Simulation summary

HCHO* → CH₂* + O* on acac-precovered Mo(110) (2.3 acac/nm²), 1.75 nm² cell, acac: acetylacetonate / rev-vdW-DF2 (remark: this method missed its lab check on clean surfaces' barriers; the layer has a lower arrangement that the search missed; the clean surface's cell may differ in width) / change in transition-state energy from the clean surface, with both energies relative to the gas 0.48 eV
reaction N2H4* → 2 NH2* on Ru(10-15) precovered with 1.8 PhEt per nm², 1.69 nm² cell, PhEt: ethylbenzene / r2SCAN+rVV10//rev-vdW-DF2 (remark: the same calculation in rev-vdW-DF2 missed its lab check on clean surfaces' barriers; the clean surface's cell may differ in width) / change in transition-state energy from the clean surface, with both energies relative to the gas 0.68 eV
the reaction CH3OH* → CH3* + OH* on Ir(211) precovered with 1.6 (EtCp) per nm², 1.82 nm² cell / RPBE//rev-vdW-DF2 (remark: the clean surface's cell may differ in width) / change in transition-state energy from the clean surface, with both energies relative to the gas 0.19 eV
the reaction RhH(CO)4* → Rh(CO)4* + H* on Rh(111) precovered with 6.0 CO per nm², 1.01 nm² cell / RPBE//rev-vdW-DF2 (remark: the layer rearranges into a higher form than its reference, and a lower one may exist; the clean surface was searched harder than the layer; it binds differently on the clean surface; the clean surface's value is doubtful) / change in transition-state energy from the clean surface, with both energies relative to the gas 1.15 eV